First-principles data

Compound; Symmetry; System; Theory; Remark; Defect formation energy [eV]
trigonal Na2BaS2; P-3m1, #164; S_i (q = 0), 30-atom supercell, elemental reference states; PBEsol; -; 0.64
TaNb2Al9; Immm; neutral Nb vacancy, 36-atom cell, from the pure elements; vdW-DF-cx; doubtful: it includes the strain energy of another functional's geometry; 2.44
Ti3CN2; I4/mmm; neutral C vacancy, 30-atom cell, from the pure elements; r2SCAN; -; 1.43
trigonal Ge2PbC3; P3m1, #156; V_Ge (q = 0) (site 2 of 2), 24-atom supercell, elemental reference states; PET-OMat-S (machine-learned potential); -; 3.92